DFT results

Within r²SCAN, Ca2Ni4InGe3 (P-4m2) is found to have an In quadrupolar coupling magnitude of 152 MHz and a position of the highest-frequency peak in the indium NQR spectrum of 25.3 MHz.

Within r2SCAN+rVV10, Rb6HgO2 (P-31m) is found to have an O quadrupolar coupling magnitude of 0.332 MHz and a position of the highest-frequency peak in the oxygen NQR spectrum of 0.100 MHz.

LaCu3In2 (Cmmm) was studied in r²SCAN, where its In quadrupolar coupling magnitude equals 91.9 MHz and its position of the highest-frequency peak in the indium NQR spectrum equals 15.3 MHz.

Within r2SCAN+U, Zn2CoAsO6 (C2/c) is found to have a Co quadrupolar coupling magnitude of 35.5 MHz, a position of the highest-frequency peak in the cobalt NQR spectrum of 7.54 MHz, a Vzz(As) of -3.72 ×10²¹ V/m², an arsenic electric field gradient (EFG) asymmetry parameter of 0.53, an As quadrupolar coupling magnitude of 28.0 MHz and a position of the highest-frequency peak in the arsenic NQR spectrum of 14.6 MHz.

Within r²SCAN, MoMn2PtN (P4/mmm) is found to have a Mn quadrupolar coupling magnitude of 41.6 MHz, a position of the highest-frequency peak in the manganese NQR spectrum of 11.2 MHz, a Vzz(N) of -2.37 ×10²¹ V/m², a nitrogen electric field gradient (EFG) asymmetry parameter of 0.00, a N quadrupolar coupling magnitude of 1.17 MHz and a position of the highest-frequency peak in the nitrogen NQR spectrum of 0.880 MHz.

Within r²SCAN, Sr2CaPt9 (R-3m) is found to have a Ca quadrupolar coupling magnitude of 3.54 MHz and a position of the highest-frequency peak in the calcium NQR spectrum of 0.758 MHz.

Within r²SCAN, BaMgAg2In2 (P-3m1) is found to have a Mg quadrupolar coupling magnitude of 3.47 MHz, a position of the highest-frequency peak in the magnesium NQR spectrum of 1.04 MHz, a Vzz(Ag) of 2.24 ×10²¹ V/m², a silver electric field gradient (EFG) asymmetry parameter of 0.00, a Vzz(In) of 5.64 ×10²¹ V/m² and an indium electric field gradient (EFG) asymmetry parameter of 0.00.

Within r2SCAN+rVV10, SrCuSb (P-6m2) is found to have a Cu quadrupolar coupling magnitude of 44.7 MHz, a position of the highest-frequency peak in the copper NQR spectrum of 22.4 MHz, a Vzz(Sb) of -6.14 ×10²¹ V/m², an antimony electric field gradient (EFG) asymmetry parameter of 0.00, a Sb quadrupolar coupling magnitude of 80.6 MHz and a position of the highest-frequency peak in the antimony NQR spectrum of 24.2 MHz.

Within r2SCAN+U, La2Cu2O5 (C2/m) is found to have a Cu quadrupolar coupling magnitude of 21.5 MHz and a position of the highest-frequency peak in the copper NQR spectrum of 12.0 MHz.

VNi3Zn2 (P4/mmm) was studied in r²SCAN, where its Zn quadrupolar coupling magnitude equals 4.02 MHz and its position of the highest-frequency peak in the zinc NQR spectrum equals 1.21 MHz.

Ag2NiGeS4 (P1) was studied in r²SCAN, where its Ge quadrupolar coupling magnitude equals 3.30 MHz and its position of the highest-frequency peak in the germanium NQR spectrum equals 0.520 MHz.

RbMg2Cd2As3 (R-3m) was studied in r2SCAN+rVV10, where its Mg quadrupolar coupling magnitude equals 7.44 MHz, its position of the highest-frequency peak in the magnesium NQR spectrum equals 2.23 MHz, its Vzz(Cd) equals 18.0 ×10²¹ V/m² and its cadmium electric field gradient (EFG) asymmetry parameter equals 0.00.

Within r2SCAN+rVV10, BaAcInS4 (P21/m) is found to have an In quadrupolar coupling magnitude of 87.2 MHz, a position of the highest-frequency peak in the indium NQR spectrum of 14.4 MHz, a Vzz(Ac) of -22.9 ×10²¹ V/m² and an actinium electric field gradient (EFG) asymmetry parameter of 0.96.

LaRh5As2 (Immm) was studied in r²SCAN, where its As quadrupolar coupling magnitude equals 77.5 MHz and its position of the highest-frequency peak in the arsenic NQR spectrum equals 38.8 MHz.

Within r2SCAN+rVV10, Nb2NiTe2Se4 (C2/m) is found to have a Nb quadrupolar coupling magnitude of 21.9 MHz, a position of the highest-frequency peak in the niobium NQR spectrum of 3.40 MHz, a Vzz(Te) of -14.6 ×10²¹ V/m² and a tellurium electric field gradient (EFG) asymmetry parameter of 0.62.

Within r²SCAN, Mo2Ru5GaB2 (P4/mbm) is found to have a Ga quadrupolar coupling magnitude of 9.98 MHz, a position of the highest-frequency peak in the gallium NQR spectrum of 4.99 MHz, a Vzz(B) of 0.26 ×10²¹ V/m², a boron electric field gradient (EFG) asymmetry parameter of 0.56, a B quadrupolar coupling magnitude of 0.257 MHz and a position of the highest-frequency peak in the boron NQR spectrum of 0.135 MHz.

Within r²SCAN, Hf2V3Mn (R-3m) is found to have a V quadrupolar coupling magnitude of 1.11 MHz, a position of the highest-frequency peak in the vanadium NQR spectrum of 0.235 MHz, a Vzz(Mn) of -1.15 ×10²¹ V/m², a manganese electric field gradient (EFG) asymmetry parameter of 0.00, a Mn quadrupolar coupling magnitude of 9.16 MHz and a position of the highest-frequency peak in the manganese NQR spectrum of 2.75 MHz.

Within r2SCAN+rVV10, CaLa2As2 (P4/mbm) is found to have a La quadrupolar coupling magnitude of 54.9 MHz, a position of the highest-frequency peak in the lanthanum NQR spectrum of 11.7 MHz, a Vzz(As) of -1.87 ×10²¹ V/m², an arsenic electric field gradient (EFG) asymmetry parameter of 0.19, an As quadrupolar coupling magnitude of 14.0 MHz and a position of the highest-frequency peak in the arsenic NQR spectrum of 7.06 MHz.

AuInS2 (I-42m) was studied in r2SCAN+rVV10, where its S quadrupolar coupling magnitude equals 5.94 MHz and its position of the highest-frequency peak in the sulfur NQR spectrum equals 3.36 MHz.

Within r²SCAN, MgZnGa2 (Cmcm) is found to have a Zn quadrupolar coupling magnitude of 1.56 MHz, a position of the highest-frequency peak in the zinc NQR spectrum of 0.457 MHz, a Vzz(Ga) of -2.64 ×10²¹ V/m², a gallium electric field gradient (EFG) asymmetry parameter of 0.88, a Ga quadrupolar coupling magnitude of 10.9 MHz and a position of the highest-frequency peak in the gallium NQR spectrum of 6.13 MHz.

CaZn2Al6 (P4/mmm) was studied in r²SCAN, where its Zn quadrupolar coupling magnitude equals 11.0 MHz and its position of the highest-frequency peak in the zinc NQR spectrum equals 3.30 MHz.

K2BaMnBr6 (P21/c) was studied in r2SCAN+U+rVV10, where its Ba quadrupolar coupling magnitude equals 7.02 MHz, its position of the highest-frequency peak in the barium NQR spectrum equals 4.02 MHz, its Vzz(Mn) equals -0.71 ×10²¹ V/m², its manganese electric field gradient (EFG) asymmetry parameter equals 0.95, its Mn quadrupolar coupling magnitude equals 5.69 MHz and its position of the highest-frequency peak in the manganese NQR spectrum equals 1.52 MHz.

Within r2SCAN+U, CoCrO4 (Cmcm) is found to have a Cr quadrupolar coupling magnitude of 5.72 MHz and a position of the highest-frequency peak in the chromium NQR spectrum of 3.16 MHz.

Within r2SCAN+U, Sr2CrSnO6 (C2/m) is found to have a Cr quadrupolar coupling magnitude of 29.7 MHz, a position of the highest-frequency peak in the chromium NQR spectrum of 14.8 MHz, a Vzz(Sn) of -5.02 ×10²¹ V/m² and a tin electric field gradient (EFG) asymmetry parameter of 0.19.

GaAlF6 (R-3) was studied in r²SCAN, where its Al quadrupolar coupling magnitude equals 0.396 MHz, its position of the highest-frequency peak in the aluminum NQR spectrum equals 0.119 MHz, its Vzz(F) equals 13.3 ×10²¹ V/m² and its fluorine electric field gradient (EFG) asymmetry parameter equals 0.18.

NaLiCaI4 (Imma) was studied in r2SCAN+rVV10, where its Li quadrupolar coupling magnitude equals 0.033 MHz, its position of the highest-frequency peak in the lithium NQR spectrum equals 0.018 MHz, its Vzz(Ca) equals -0.85 ×10²¹ V/m², its calcium electric field gradient (EFG) asymmetry parameter equals 0.06, its Ca quadrupolar coupling magnitude equals 0.839 MHz and its position of the highest-frequency peak in the calcium NQR spectrum equals 0.180 MHz.

Mn2Pt9Al (P4/mmm) was studied in r²SCAN, where its Al quadrupolar coupling magnitude equals 0.714 MHz and its position of the highest-frequency peak in the aluminum NQR spectrum equals 0.214 MHz.

Within r2SCAN+rVV10, C20H15NO (P-1) is found to have a N quadrupolar coupling magnitude of 1.43 MHz and a position of the highest-frequency peak in the nitrogen NQR spectrum of 1.13 MHz.

C6H4Cl3NO2S (P21/c) was studied in r2SCAN+rVV10, where its S quadrupolar coupling magnitude equals 10.0 MHz and its position of the highest-frequency peak in the sulfur NQR spectrum equals 5.03 MHz.

LaAgOS (P4/nmm) was studied in r²SCAN, where its S quadrupolar coupling magnitude equals 5.63 MHz and its position of the highest-frequency peak in the sulfur NQR spectrum equals 2.81 MHz.

Within r²SCAN, MgTi2V (P4/mmm) is found to have a Ti quadrupolar coupling magnitude of 5.31 MHz, a position of the highest-frequency peak in the titanium NQR spectrum of 1.14 MHz, a Vzz(V) of 3.78 ×10²¹ V/m², a vanadium electric field gradient (EFG) asymmetry parameter of 0.00, a V quadrupolar coupling magnitude of 4.75 MHz and a position of the highest-frequency peak in the vanadium NQR spectrum of 1.02 MHz.

Within r2SCAN+rVV10, C13H15NO (P-1) is found to have a N quadrupolar coupling magnitude of 3.15 MHz and a position of the highest-frequency peak in the nitrogen NQR spectrum of 2.71 MHz.